| formula | symmetry | case | functional | strain energy [meV atom⁻¹] | direction-averaged in-plane stress σip (positive for tension) [GPa] |
|---|---|---|---|---|---|
| rhombohedral KNbO3 | R3m | +2% biaxial strain in the (0001) plane | LAK | 8.001 | 4.923 |